Simulation summary

r2SCAN on r2SCAN+rVV10 geometries predicts that a surface Si atom (bonded to 4 Ni and Si, and to Cl of the adsorbate; level with the adsorbate-free surface's top heavy atom) beside intact adsorbed GeCl4 on pristine NiSi(010) in the Pnma setting with b as the smallest lattice parameter (coverage 0.89 per nm²) (remark: the thin slab distorts; the surface is metastable, as it has a lower form; partly dissociated, with a bond stretched by over 18%; at best metastable, as a reacted form is lower) has a Bader charge on Si in the ground state of 0.70 e and a Bader charge on Si in the core-hole state, including the charge of the hole of -0.08 e.

TASK predicts that a Ga vacancy near the interface of HfO2 on GaN(0001) (6.1 Å into the GaN from interface 1, the Ga face, (0001), of GaN against HfO2, at a site bonded to 4 N) (remark: one site in one model; a metastable level in HSE06; a broken-symmetry spin state; the same calculation in HSE06 missed its lab check) has a Fermi level position above the GaN VBM where the stable charge state changes between +1 and 0 of 0.09 eV.

PBEsol ΔSCF on r2SCAN+rVV10 geometries gives an Al atom (bonded to 3 Cl, and to O of the surface) of intact adsorbed AlCl3 on fluorinated monoclinic HfO2(001), with 7.6 bridging F per nm² (coverage 0.95 per nm²) (remark: not checked against measurements; one of several forms of this termination; the surface is metastable, as it has a lower form) a shift in Al 2p3/2 core ionisation energy relative to aluminum attached to 3 Cl in AlCl3 gas of -1.93 eV.

TASK gives interstitial O near the interface of amorphous Al2O3 on amorphous In3GaZn2O8 (3.6 Å into the amorphous Al2O3 from interface 1, bonded to 1 Al + 1 In + 1 O at charge +1, bonded to 3 Al at charge -2) (remark: one site in one model; shallow levels aren't counted) a most stable defect charge state with the Fermi energy at the amorphous In3GaZn2O8 valence-band edge of 0.00 e and a stable defect charge for the Fermi level at the bottom of the conduction band of amorphous In3GaZn2O8 of -2 e.

transition-state theory on ωB97M-V//r2SCAN+rVV10 gives the ligand transfer F* + AlCl2(CH3) → Cl* + AlFCl(CH3), which hands Cl to a top Zr atom (originally bonded to 6 F) on (-111) surface of β-ZrF4 (1.80 nm² cell) (remark: r2SCAN+rVV10 missed its lab check on barriers; a higher saddle may lie on the way; the products lie above the transition state) a log10 of the first-order rate constant in s⁻¹ for reaction of the adsorbed reactant at 150 °C of 5.4, a log10 of the first-order rate constant in s⁻¹ for reaction of the adsorbed reactant at 250 °C of 6.8 and a log10 of the first-order rate constant in s⁻¹ for reaction of the adsorbed reactant at 350 °C of 7.8.

PBEsol ΔSCF on r2SCAN+rVV10 geometries gives a surface N atom (bonded to 3 Si, and to Si of the adsorbate; level with the adsorbate-free surface's top heavy atom) beside intact adsorbed SiMe2(NMe2)2 on bare β-Si3N4(0001) (coverage 0.67 per nm²) (remark: its lab check passed, but had no case like this; the surface is metastable, as it has a lower form; at best metastable, as a reacted form is lower) a N 1s core ionization energy (relative to the vacuum level of the surface with no adsorbate, calibrated using one experimental peak) of 403.65 eV and an E_B(N 1s) − E_B(substrate N 1s) of 0.84 eV.

r²SCAN gives an O atom (bonded to 2 In and 1 Zn; 3.25 Å from the defect) at an O vacancy with one H 6.0 Å away (charge -1; as H on metal; the missing O was bonded to 1 In and 2 Ga; the metals nearest to the vacant site are In at 2.0 Å, Zn at 2.3 Å, Ga at 2.5 Å, Ga at 3.0 Å and In at 3.1 Å) in amorphous In-Ga-Zn oxide (In:Ga:Zn = 2:3:1) (remark: not checked against measurements; a learned potential made the glass; it may ionize in a larger cell; metals trap two of the electrons, and in HSE06 such forms are almost never as stable as charge +1; without the cell's charged background, about 0.2 eV higher per unit of positive charge; with the core hole its sign may differ) an initial-state ΔBE(O 1s) vs. the O mean in the defect-free film of -0.37 eV and an O 1s BE shift (initial state only, same atom, defective minus pristine) of -0.27 eV.

r²SCAN gives an O atom (bonded to 1 In and 2 Zn; 3.25 Å from the defect) at an O vacancy holding one H (charge +1; as H on metal; the missing O was bonded to 1 In and 2 Zn; nearest metals Zn at 1.7 Å, Zn at 1.7 Å, Zn at 2.8 Å, In at 3.0 Å and In at 3.3 Å) in amorphous InGaZnO_x (In/Ga/Zn molar ratio 1/1/4) (remark: not checked against measurements; a learned potential made the glass; includes a lasting rearrangement of the glass; without the cell's charged background, about 0.2 eV higher per unit of positive charge; with the core hole its sign may differ) an initial-state ΔBE(O 1s) vs. the O mean in the defect-free film of -0.49 eV and an O 1s BE shift (initial state only, same atom, defective minus pristine) of -0.24 eV.

rev-vdW-DF2 gives N2H4 on acac-precovered Ir(211) (1.6 acac/nm²) (1.82 nm² cell, acac: acetylacetonate) (remark: this method missed its lab check on clean surfaces; the layer rearranges into a higher form than its reference, and a lower one may exist; the layer has a lower arrangement that the search missed; the search may have missed a lower arrangement of the layer) an energy of adsorption (negative = exothermic) of -2.14 eV.

r2SCAN+rVV10 gives the reaction O-H* + O-ZnCl* → (O)2Zn* + HCl (later ligand exchange; following O-H* + ZnCl2 → O-ZnCl* + HCl; the grafted Zn is bonded to one O and one OH of the surface) on hydroxylated w-ZnO(0001) with 5.6 bridging OH nm⁻² (1.08 nm² cell) (remark: the polar slab has an unscreened field) a length of the newly formed Zn–O bond in the product of 1.75 angstrom.

HSE gives a K-for-Ga substitution (K_Ga) in Ga7AlAs8 (F-43m, No. 216) (an ordered alloy, on the 24g site with 4 As neighbours at a mean 2.46 Å) (remark: spin-orbit coupling matters here, and is left out) an acceptor ionization energy (0/-1) of 0.54 eV, a (0/-1) thermodynamic transition level below the conduction band edge of 0.95 eV, a (-1/-2) thermodynamic transition level above the valence band edge of 0.80 eV and a (-1/-2) thermodynamic transition level below the conduction band edge of 0.69 eV.

r²SCAN predicts that oxygen interstitial near the heterointerface of an amorphous HfO2 film on amorphous SiO2 (1.0 Å into the amorphous HfO2 from interface 2, bonded to 2 Hf + 1 O at charge +2, bonded to 2 Hf + 1 Si at charge -2) (remark: one site in one model; the defect moves or rebonds away from this site; the same calculation in HSE06 missed its lab check) has an effective correlation energy U (negative for negative-U behavior), charge state +1 of -0.76 eV and an effective correlation energy U (negative for negative-U behavior), charge state 0 of 1.71 eV.